1. Nb1 S5 V1 (space group P2_1/m): PET-MAD-S 1.6+D3(BJ) (machine-learned potential) volume 21.5 Å³/atom
2. RuAgO3 (space group Pmmm): r2SCAN+rVV10 calculated band gap 0.00 eV
3. Zr2S3Se (space group P3m1), on the lattice of Mo2S3Se: TASK density of states within about 0.2 eV of the Fermi level 0.342 states/eV per atom
4. MgCd5Te6 (space group C222), +3% shear strain between [010] and [001]: AM05 energy relative to the unstrained cell 1.739 meV/atom, shear stress 0.544 GPa
5. Pt2Mo-type VNi2, +1.6% (010) biaxial strain, out-of-plane dimension fixed: HSE06 calculated band gap 0.00 eV
6. Cs2 F6 P1 Rb1 (space group Fm-3m): SOGGA formation energy -2.44 eV/atom
7. Ag1 Ba2 N1 Pt1 (space group P4/mmm): PBEsol bulk modulus 63 GPa
8. MgPd3Au2 (space group P-3m1): r²SCAN density of states within about 0.2 eV of the Fermi level 0.214 states/eV per atom